Calculated properties

Compound  Symmetry  Theory  Volume per atom [Å3/atom]
Sc3Co2Ge4  C2/m  r²SCAN  16.5